1. (010) Co2 Ge4 Hf3 surface (C2/m), 7.9 Å thick film: HSEsol density of states N(E) averaged over approximately EF ± 0.2 eV 0.288 states/eV per atom, DOS spin polarization near EF -3.58 %, max. atomic spin moment ms 1.754 μB
2. Rh3 V2 (Immm): r²SCAN density of states N(E) averaged over approximately EF ± 0.2 eV 0.960 states/eV per atom
3. MgYPt2Si2 (P-3m1), (11-20) surface, 10.5 Å film: v2-sregTM density of states N(E) averaged over approximately EF ± 0.2 eV 0.522 states/eV per atom
4. (010) Ga2 Pt1 Y2 surface (C2/m), 4.3 Å thick film: GGA-PBEsol density of states N(E) averaged over approximately EF ± 0.2 eV 0.920 states/eV per atom
5. As2 Hf1 Ni1, thin film exposing the (100) face, thickness ≈ 10 Å, indices referred to the ordered cell, P substituted for the outermost As: r²SCAN density of states N(E) averaged over approximately EF ± 0.2 eV 0.694 states/eV per atom
6. Ga2 La1 Zn5 (Immm): r²SCAN density of states N(E) averaged over approximately EF ± 0.2 eV 0.275 states/eV per atom
7. Au1 Ga2 Pd2 (P4/mbm): HSE06 density of states N(E) averaged over approximately EF ± 0.2 eV 0.239 states/eV per atom
8. (100) B19 MoRh surface, 11.0 Å thick film: GGA-PBEsol density of states N(E) averaged over approximately EF ± 0.2 eV 0.896 states/eV per atom
9. Co1 Ge2 In3 Sc3 (P-62m): HSE06 density of states N(E) averaged over approximately EF ± 0.2 eV 0.241 states/eV per atom
10. C2 Ga1 Zn1 Zr4 (P-6m2): HSE06 density of states N(E) averaged over approximately EF ± 0.2 eV 0.427 states/eV per atom
11. (001) Se1 Sn1 Te1 surface (Pnma), 8.8 Å thick film: GGA-PBEsol density of states N(E) averaged over approximately EF ± 0.2 eV 0.142 states/eV per atom
12. (10-10) hexagonal ZrO surface, 16.7 Å thick film: optB86b-vdW density of states N(E) averaged over approximately EF ± 0.2 eV 0.380 states/eV per atom
13. Ti3Ta2Ru4Co (P4mm), (110) surface, 8.6 Å film: HISS density of states N(E) averaged over approximately EF ± 0.2 eV 0.393 states/eV per atom
14. (100) Co1 Fe1 Hf1 Si2 surface (I-4m2), 3.8 Å thick film: r²SCAN density of states N(E) averaged over approximately EF ± 0.2 eV 0.257 states/eV per atom, DOS spin polarization near EF 13.89 %, max. atomic spin moment ms 2.753 μB
15. Nb1 Sn1 Zr1 (I4/mmm): r²SCAN+D3(BJ)-ATM density of states N(E) averaged over approximately EF ± 0.2 eV 0.518 states/eV per atom
16. Co1 Mo1 Si1 (F-43m): LDA density of states N(E) averaged over approximately EF ± 0.2 eV 1.589 states/eV per atom, average Fermi velocity 1.795 10⁵ m/s, max. atomic spin moment ms 0.000 μB